Calculated properties

| formula | space group | theory | remark | highest phonon wavenumber at q = 0 (without LO–TO splitting) [cm-1] |
|---|---|---|---|---|
| InAlBSb3 | Pmn21, no. 31 | DFT-PBEsol | without LO-TO splitting | 522 |